Computed values

Task: estimate the DFT (r2SCAN) result for neutral antisite Ni on the As sublattice (Ni_As) in Ni₂SrAs₂ (space group No. 139) (under +3% of biaxial strain in the (001) plane (on the ordered crystal's own axes), 25-atom cell).
Answer: density of states within about 0.4 eV of the Fermi level 0.628 states/eV per atom

Task: estimate the DFT (PBEsol) result for a Si-on-Sb substitution (Si_Sb) (site 2 of 2) in In₄PAsSb₂ (space group No. 8) (under +3% of biaxial strain in the (001) plane (on the ordered crystal's own axes), 25% Si).
Answer: density of states within about 0.4 eV of the Fermi level 0.175 states/eV per atom

Task: estimate the TPSS result for a Ta-on-Mo substitution (Ta_Mo) (site 4 of 4) in Pt₃IrMo₄ (space group No. 25) (25% Ta) (remark: doubtful: the average over energy may be far from the value at the Fermi level itself, and can even change the other way).
Answer: density of states within about 0.4 eV of the Fermi level 0.625 states/eV per atom

Task: estimate the rSCAN result for AlFe₂O₄ spinel (space group No. 227).
Answer: density of states within about 0.4 eV of the Fermi level 0.348 states/eV per atom, spin polarisation near the Fermi level -100 % and largest spin moment on one atom 3.917 μB